First-principles data

Calculations on cleavage through a sheet of Fe on Co sites in the (0001) plane of Co [P63/mmc] (4.78 Fe per nm² or 1 per 4 primitive cells of the plane, neutral cell, cut between atomic planes 1.98 Å apart, with Fe on the relaxed surface after cleaving) with DFT (PBEsol) yield a QTAIM atomic charge q(Fe) of 0.20 e, a closest Fe-Co contact of 2.458 angstrom, a z(Fe) − z(topmost host atom) of 0.06 angstrom and a local magnetic moment on Fe of 2.65 μB.

With HSE06 hybrid DFT, we obtain for a Pd dopant on a Hf site in monoclinic HfO2 (net spin 1 μB at charge -1 and 0 μB at charge -2, in a metastable form at charge -1) (remark: such energies were too low in their lab check) a vertical transition energy for radiative electron capture, initial charge state -1 of 2.05 eV and a vertical excitation energy from the defect level to the CBM, initial charge state -2 of 4.74 eV.

Calculations on Ru self-diffusion along the Σ7 (0001) twist grain boundary in hcp Ru with RPBE (remark: the same calculation in r2SCAN missed its lab check) yield a Ru vacancy formation energy of 1.77 eV and an E_f(Ru_i) of 4.40 eV.

With LAK on r2SCAN geometries, we obtain for an O atom (bonded to 3 In and 1 Ga; 3.94 Å from the defect) at interstitial H (charge -1; as H on metal; nearest metals In at 1.8 Å, Ga at 2.1 Å, In at 2.3 Å, Ga at 3.3 Å and In at 3.4 Å) in amorphous indium gallium oxide with an atomic In:Ga ratio of 1:1 (remark: such values missed their lab check; a learned potential made the glass; usually not the lowest form at this charge; the sign means little, as η is near 1) an oxygen-17 quadrupolar coupling C_Q of -1.77 MHz.

Calculations on the 11 non-hydroxyl O atoms (those within 4 Å of the defect) at interstitial H (charge -1; as a hydroxyl; nearest metals In at 2.7 Å, In at 2.8 Å, In at 2.9 Å, In at 3.0 Å and In at 3.1 Å) in amorphous In2O3 with r2SCAN meta-GGA (remark: not checked against measurements; a learned potential made the glass; it may ionize in a larger cell; metals trap two of the electrons, and in HSE06 such forms are almost never as stable as charge +1; without the cell's charged background, about 0.2 eV higher per unit of positive charge) yield an initial-state contribution to the mean oxygen 1s binding-energy shift from the same atoms in the absence of the defect of -0.03 eV.

Calculations on the gas-phase reaction Cr(CO)5(PMe3) → Cr(CO)5 + PMe3 with ωB97M-V//PBE0-D3(BJ) (remark: this method missed its lab check) yield a bond dissociation energy at 298 K (as an enthalpy) of 193.3 kJ/mol, a ΔG_rxn at 298 K and 1 bar of 145 kJ/mol, a ΔG_rxn at 500 K and 1 bar of 111 kJ/mol and a ΔG_rxn at 700 K and 1 bar of 77 kJ/mol.

With ωB97M-V/SMD//B3LYP-D4, we obtain for the aqueous cleavage of the Si-Si bond of Si(SiH3)(CH3)(OH)-SiH3 (a cluster model of silicon with carbon) by OH⁻ (3 further explicit waters, etchant at 1 mol/L, associative path) (remark: this method missed its lab check) an electronic energy of the product complex relative to the isolated reactants of -163.1 kJ/mol.

Calculations on the acid dissociation [YCl2(H2O)6]⁺(aq) ⇌ [YCl2(OH)(H2O)4](aq) + H2O + H⁺(aq) with ωB97M-V/SMD//B3LYP-D4 with 12 explicit outer waters (remark: this method missed its lab check; the method's mean absolute error on like measurements is 1.6 log units; a species may have a lower form) yield an acid dissociation constant (pKa) at 25 °C of 8.9 and a standard reaction Gibbs energy at 25 °C of 50.8 kJ/mol.

Calculations on Mo-doped polar orthorhombic (Pca2_1) ZrO2 with Mo on 6.25% of the cation sites and compensating vacancies on 3.12% of the cation sites (stress-free, one quasi-random Zr29Mo2O64 cell, single domain, axis 1 the long one and 3 along the polarization as counted from fluorite) with r2SCAN+rVV10 (remark: not checked against measurements) yield a 33 component of the piezoelectric strain tensor d of -3.5 pm/V, a 31 component of the piezoelectric strain tensor d of -9.6 pm/V, a 32 component of the piezoelectric strain tensor d of -3.5 pm/V, a 15 component of the piezoelectric strain tensor d of -6.0 pm/V, a 24 component of the piezoelectric strain tensor d of 7.4 pm/V and an effective d33,f of a film clamped by its substrate, along c of -6.72 pm/V.

With PBEsol on r2SCAN geometries, we obtain for an extra Cu atom in phosphosilicate glass with one P to eight Si (charge +1, mean over cells) (remark: not checked against measurements; the glass is a bond-switching model) a barrier for 10 Å migration out of its deepest site of 1.06 eV.

With PBEsol (partly with r2SCAN force constants) + T-matrix and Boltzmann transport, we obtain for a N dopant on an O site in rutile GeO2 (charge -1, no free-carrier scattering, 1e20 defects/cm³, averaged over directions) (remark: the same calculation in r2SCAN missed its lab check on dopants that give free carriers; the defect's scattering is probably a little low) a κ_L (300 K, defect IFC perturbation only) of 42.9 W/(m K).

Calculations on the gas-phase dissociation SrCp → Sr + Cp with B2GP-PLYP-D3(BJ)//ωB97X-D3(BJ) (remark: not checked against measurements) yield an energy required to break the bond at T = 0 K of 3.06 eV.

With PBE0-D3(BJ) on r2SCAN+rVV10 geometries, we obtain for one Ar atom in a-C:H (36 at.% H, C96H54) (remark: not checked against measurements; the glass is a bond-switching model) a median over 5 cells of the minimum solution energy (relative to the free gas, negative if bound) of -0.21 eV.

With RPBE, we obtain for the coherent interface of C54 TiSi2(001) with O-terminated α-quartz SiO2(0001) (matched at 1:1 surface cells, rotated by 0.1°, SiO2 strained by -2.9% and -3.4%, with a the shortest axis and c the longest) (remark: not checked against measurements; an idealized interface; the partner is strained, as a thick film wouldn't be; the bare oxygen-rich face may have a lower form) a cleavage energy within the TiSi2, with the interfacial TiSi2 layer remaining attached of 2.81 J/m².

With HSE06-D3//r2SCAN+rVV10, we obtain for SiMe2Cl2 adsorbed on bare Ge(100), with buckled dimers (p(2×2)) (coverage 0.78 per nm², intact) (remark: the same calculation in r2SCAN+rVV10 missed its lab check; at best metastable, as a reacted form is lower in r2SCAN+rVV10) a ΔE_ads (negative means binding) of -0.70 eV.

With binary-encounter-Bethe (BEB) theory on Hartree-Fock orbitals with an ωB97M-V threshold, we obtain for gaseous SnFCl (name: chlorofluorotin) (remark: not checked against measurements) a total electron-impact ionization cross section at 100 eV of 7.32 Å², a total electron-impact ionization cross section at 200 eV of 5.80 Å², a total electron-impact ionization cross section at 500 eV of 3.41 Å² and a total electron-impact ionization cross section at 1000 eV of 2.07 Å².

Calculations on CsCl-structured RuAl(110) on both sides of 7.9 C atoms per square nanometre (listed from the bottom up, close-packed rows parallel) with r2SCAN meta-GGA (remark: an idealized interface; a lower structure may exist) yield an average QTAIM (Bader) charge of the interlayer C atoms of -0.77 e, a min. C-Al interatomic distance, d_min of 2.08 angstrom and a min. C-Ru interatomic distance, d_min of 2.03 angstrom.

Calculations on one impact of a neutral 25 eV Ar atom on NH2/NH-terminated amorphous Si3N4 after structural rearrangement (incident along the normal, aimed at a point 0.1 Å from the highest Si atom, on a line that passes 0.60 Å from H 0.7 Å above the top and 0.66 Å from N at the top, slab at 0 K) with r2SCAN+rVV10 on r2SCAN geometries (remark: not checked against measurements; a longer run might end differently; one trajectory, not a mean; a learned potential made the glass) yield a residual energy change ΔE (relaxed slab and departed species at rest minus unperturbed slab and free projectile) of 3.41 eV.

Calculations on the Ti interstitial in Si (in the growth that favours it most, with chemical potentials relative to the elements of -1.66 eV for Ti) with r2SCAN with HSE06 band edges (remark: a lower state may be missing) yield a formation energy E_f of the defect with charge +2 for a Fermi level at the top of the valence band of 2.01 eV, a formation energy E_f of the defect with charge +1 for a Fermi level at the top of the valence band of 2.17 eV, a formation energy E_f of the defect with charge 0 for a Fermi level at the top of the valence band of 3.08 eV, a formation energy E_f of the defect with charge -1 for a Fermi level at the top of the valence band of 4.30 eV, a formation energy E_f of the defect with charge -2 for a Fermi level at the top of the valence band of 5.94 eV and a ΔH_f (E_F = E_VBM + E_g/2) of 2.74 eV.

Calculations on polar o-Hf0.25Zr0.75O2 with 6.25% of the cations replaced by Ge (stress-free, one quasi-random Zr23Hf7Ge2O64 cell) with r2SCAN+rVV10 yield a mean Ge charge state from Bader partitioning, positive for electron loss of 2.52 e, a mean Zr charge state from Bader partitioning, positive for electron loss of 2.69 e, a mean Hf charge state from Bader partitioning, positive for electron loss of 2.73 e and a mean O charge state from Bader partitioning, positive for electron loss of -1.34 e.

With r2SCAN ΔSCF, we obtain for the B interstitial in low quartz (SiO2) (charge +1, atom: O with 1 B at 1.31 Å and 1 Si at 1.63 Å, part of the defect) (remark: such values missed their lab check) an E_B(O 1s) − E_B(O 1s, perfect crystal) of 1.54 eV, an initial-state O 1s binding-energy shift with respect to the pristine crystal of 1.48 eV and a final-state term of the O 1s CLS (referenced to the defect-free bulk) of 0.06 eV.

With ωB97M-V//ωB97X-D3(BJ), we obtain for the gas-phase dissociative electron attachment e⁻ + InCl2(dmp) → InCl(dmp)⁻ + Cl (dmp: 3-dimethylaminopropyl) (remark: not checked against measurements) a reaction threshold energy from thermochemistry at 0 K of 2.59 eV.

With r2SCAN-D4//ωB97X-D3(BJ), we obtain for the gas-phase dissociation GaHMe → GaH + CH3 (remark: not checked against measurements) an energy required to break the bond at T = 0 K of 1.51 eV.

With one-shot HSE06 on r2SCAN+rVV10 orbitals and geometries, we obtain for a free-standing (-111) film of 8 cation layers cut from monoclinic (P21/c) ZrO2 (with 4 H2O taken up on each face per 44 Å² cell) (remark: not checked against measurements; some molecules are loosely bound and turn easily; sensitive to the arrangement of H) an ionization energy shift with respect to the bare film (referenced to the bulk band edge, average of both faces) of -1.56 eV.

With PBEsol + Boltzmann transport with a constant mean free path, we obtain for La4Rh3 [I-43d] (r2SCAN structure) (remark: the same calculation in r2SCAN missed its lab check) an apparent Hall density at T = 295 K based on the magnitude of the average R_H of 3.68 ×10²² cm⁻³ and a 295 K Hall mobility per nm of MFP of 0.688 cm²/(V s).

With ωB97M-V//ωB97X-D3(BJ), we obtain for the gas-phase dissociative ionization e⁻ + InF3(NHMe2) → InF3 + HNMe2⁺ + 2 e⁻ (remark: not checked against measurements) a reaction threshold energy from thermochemistry at 0 K of 9.85 eV.

Calculations on the gas-phase reaction Ti(OMe)4(SMe2) → Ti(OMe)4 + Me2S with PBE0-D3(BJ) yield a r(Ti-S), leaving ligand, reactant geometry of 2.823 angstrom, a cumulative Wiberg-Mayer bond order of the leaving ligand to the remaining fragment of 0.21, a k_rel (relaxed force constant) of the bond undergoing dissociation of 23 N/m, a q_Bader(leaving ligand) in the reactant of 0.07 e and a ΔE_elec for dissociation into unrelaxed fragments of 62 kJ/mol.

With LAK on r2SCAN geometries, we obtain for an O atom (bonded to 3 Ga and 1 Zn at 1.94 to 2.07 Å) in amorphous mixed oxide of indium, gallium and zinc in the atomic proportions 1:3:2 (defect-free, quenched sample 3) (remark: such values missed their lab check; a learned potential made the glass) an oxygen-17 quadrupolar coupling C_Q of -1.83 MHz.

Calculations on SiBr2I* dissociation into SiBrI* and Br* on the Si-terminated C49-TiSi2(021) surface (a < c < b) with harmonic transition-state theory on rev-vdW-DF2 (remark: this method missed its lab check on barriers; the surface itself rearranges; the barrier may be far too high, as the path may not begin at the reactant's lowest pose) yield a log10 k_b (s⁻¹ per site, unit coverages) at 300 °C of 1.8.

Calculations on an a-HfO2 overlayer on an a-In3GaZn2O8 underlayer (interface 1) with r2SCAN meta-GGA (remark: one small model of the interface; the same calculation in HSE06 missed its lab check) yield a valence band offset, VBM of amorphous In3GaZn2O8 minus VBM of amorphous HfO2 of 0.51 eV and a conduction band step going from amorphous In3GaZn2O8 up to amorphous HfO2 of 2.75 eV.

Calculations on single K atom on a suspended 1T-PtSe2 monolayer containing a single Pt vacancy (where it lands from below) with r2SCAN+rVV10 yield a Bader effective charge of K, positive for electron loss of 0.87 e, a local magnetic moment on the K atom from Hirshfeld partitioning of 0.01 μB, a spin moment of the whole cell (N↑ − N↓) of 1 μB and a shortest potassium–platinum distance of 3.37 angstrom.

With ωB97M-V/SMD//B3LYP-D4 with 12 explicit outer waters plus a DLPNO-CCSD(T) correction found without them, we obtain for the substitution of F⁻ for H2O in [AlF2(H2O)4]⁺ to form [AlF3(H2O)3] in aqueous solution (remark: the same calculation in ωB97M-V/SMD missed its lab check; the method's mean absolute error on like measurements is 2.3 log units) a log10 of the complex formation constant at 25 °C of 6.1.